Calculated properties

With sX-LDA, we obtain for monoclinic Cd<sub>4</sub>Hg<sub>6</sub>Se<sub>4</sub>TeS<sub>5</sub> (Pm, monoclinic) (remark: doubtful: it includes the strain energy of another functional's geometry) an energy relative to the composition-weighted average of Cd<sub>2</sub>Hg<sub>3</sub>Se<sub>2</sub>Te<sub>3</sub> and Cd<sub>2</sub>Hg<sub>3</sub>Se<sub>2</sub>S<sub>3</sub> in their R3m forms of 16.61 meV/atom.